IrAgPtNiAl4 (space group Pmmm) by DFT-PBEsol -> Debye characteristic temperature from elastic data 350.6 K
ZrTa2W8 (space group C2/m) by DFT-PBEsol -> Debye characteristic temperature from elastic data 329.1 K
BaYAgTe3 (space group Cmcm) by DFT-PBEsol -> Debye characteristic temperature from elastic data 188.2 K
hexagonal Pb<sub>3</sub>BaO<sub>4</sub> (space group P-62c, hexagonal) by DFT-PBEsol -> Debye characteristic temperature from elastic data 171.1 K
ScB6As7 (space group R3) by DFT-PBEsol -> Debye characteristic temperature from elastic data 414.8 K
LuGeSi (space group Cmcm), on the lattice of YGeSi by DFT-r2SCAN -> Debye characteristic temperature from elastic data 299.6 K
rhombohedral CdRb<sub>4</sub>As<sub>2</sub> (space group R-3m, rhombohedral), on the lattice of K4CdAs2 by DFT-HSE06 -> Debye characteristic temperature from elastic data 141.4 K
hexagonal RuMoSi (space group P-6m2, hexagonal) by DFT-PBEsol -> Debye characteristic temperature from elastic data 466.0 K
hexagonal Zr<sub>6</sub>GeSb<sub>2</sub> (space group P-62c, hexagonal) by PET-MAD-S 1.6 (machine-learned potential) -> Debye characteristic temperature from elastic data 299.9 K
rhombohedral Ga<sub>2</sub>InBSb<sub>4</sub> (space group R3m, rhombohedral) by DFT-r2SCAN -> Debye characteristic temperature from elastic data 259.2 K
orthorhombic Pt<sub>5</sub>PdB<sub>2</sub> (space group Immm, orthorhombic) by DFT-r2SCAN -> Debye characteristic temperature from elastic data 263.1 K
monoclinic Ga<sub>4</sub>Sc<sub>5</sub> (space group C2/m, monoclinic) by DFT-r2SCAN -> Debye characteristic temperature from elastic data 267.9 K